Simulation summary

- CuAu-ordered Ga0.5Al0.5N, -1% uniaxial strain parallel to [001]: GGA-PBEsol energy relative to the unstrained structure 0.576 meV/atom, σ_uniaxial (tensile > 0) -1.624 GPa
- AlCu2Co (R-3m, rhombohedral): r2SCAN+rVV10 electronic DOS in a window of about ±0.2 eV centered on the Fermi energy 0.475 states/eV per atom, mean Fermi speed 4.698 10⁵ m/s, spin polarisation near the Fermi level -36.26 %, largest local magnetic moment (spin contribution) 1.978 μ_B
- AlSb, +3% uniaxial strain parallel to [001]: r²SCAN average ε∞ 10.25; vs measured: unstrained AlSb (F-43m): electronic permittivity 10.24 (300 K)
- Pb8CdAu (C222, orthorhombic): MACE-MPA-0 (machine-learned potential) (remark: without LO-TO splitting) maximum zone-center phonon frequency (no LO-TO splitting) 108 cm^-1